Computed values

ordered ZnSe0.25S0.75 (space group P-43m), substitutional Sr on the Zn site, an ordered alloy by hybrid DFT (HSE06) => minimum Sr–S interatomic distance in charge state 0 2.72 Å, off-centre displacement of the Sr atom at charge 0 0.16 Å